DFT results

B2 NiMn [Pm-3m, #221]; r2SCAN+rVV10; net magnetization 2.4 μB per atom
C3 Ta1 Ti1 W1 [P-6, #174]; AM05; electronic density of states near the Fermi level (within about 0.2 eV) 0.921 states/eV per atom
As6 Ge1 Hf4 Pb1 [I-42m, #121]; DFT-LDA; electronic density of states near the Fermi level (within about 0.4 eV) 0.383 states/eV per atom; alloy formation enthalpy from the P-4m2 parent compounds Hf<sub>2</sub>GeAs<sub>3</sub> and Hf<sub>2</sub>PbAs<sub>3</sub> 20.40 meV per atom
Al3AsSb2 [P3m1], -0.8% biaxial strain in the (0001) plane; PET-MAD-S 1.6 (machine-learned potential); atomic volume 27 A^3/atom
HfZr2C2 [R-3m], on the lattice of HfTi2C2; r²SCAN; electronic density of states near the Fermi level (within about 0.2 eV) 0.326 states/eV per atom; ħω_p (directional average) 3.469 eV; ab-plane unscreened plasma frequency 3.681 eV; ħω_p,c 3.001 eV; ρ × λ (directional average) 19.03 10⁻¹⁶ Ω m²; (ρλ)_ab 16.95 10⁻¹⁶ Ω m²
ordered Mg<sub>0.5</sub>Zn<sub>0.5</sub>O [Pmc2<sub>1</sub>, #26]; r2SCAN+D3(BJ)-ATM; lowest ω<sub>opt</sub>(Γ) (< 0 if imaginary) 98.66 cm⁻¹; ε<sub>∞</sub> (isotropic average) 3.382; mean long-wavelength refractive index 1.839
AgGa5S4Se4 [P-42m]; r²SCAN; formation energy per atom -0.7 eV/atom
SnVS3Se [P3m1]; r2SCAN+D3(BJ); calculated density 4.635 g/cm³; average nearest-neighbour interatomic distance 2.519 Å; unit-cell parameter a 3.457 Å; c-axis lattice parameter 11.93 Å; average nearest-neighbor distance at the 6-coordinate Sn site 2.618 Å
La2 S2 Te1 [Immm, #71]; GGA-PBEsol; formation energy per atom -2.0 eV/atom
As1 S4 Sc4 [I4/m, #87]; GGA-PBEsol; compression modulus 80 GPa
S1 Se2 Sn2 Te1 [Cm, #8]; DD-RSH-CAM; computed direct band gap 2.532 eV
Cd3 Mg1 S2 Se2 [Pm, #6]; HSE; θ<sub>D</sub>^el 221.9 K